Pd3CoS2Te2 (space group P3m1) by DFT (r2SCAN) => volume per atom 18 A^3/atom